Computed values

* gaseous Rh(hfac)(C2H4)2, name: bis(ethylene)(hexafluoroacetylacetonato)rhodium: G0W0@ωB97X-D3(BJ)//ωB97X-D3(BJ) (remark: not checked against measurements) electron binding energy of occupied level 31, numbered downward from the highest with degenerate levels taken together 23.7 eV, electron binding energy of occupied level 32, numbered downward from the highest with degenerate levels taken together 24.6 eV, electron binding energy of occupied level 33, numbered downward from the highest with degenerate levels taken together 24.6 eV, electron binding energy of occupied level 34, numbered downward from the highest with degenerate levels taken together 25.5 eV, electron binding energy of occupied level 35, numbered downward from the highest with degenerate levels taken together 32.6 eV, electron binding energy of occupied level 36, numbered downward from the highest with degenerate levels taken together 38.3 eV